With PBEsol ΔSCF on r²SCAN+rVV10 geometries, we obtain for a surface Ir atom (bonded to 9 Ir, and to Si of the adsorbate; 0.1 Å above the adsorbate-free surface's top heavy atom; one of 2 alike) beside the adsorbed product of the step SiMe3* → SiMe2* + Me* (earlier: SiMe3(NMe2) dissociates at its bond to NMe2) on bare (111)-oriented iridium surface (surface concentration Γ = 0.98 nm⁻²) (remark: its lab check passed, but had no case like this; the product may have lower forms) an Ir 4f7/2 core-level binding energy relative to EF (calibrated against one experimental peak) of 60.38 eV and a ΔEB(Ir 4f7/2) relative to the substrate line of -0.43 eV.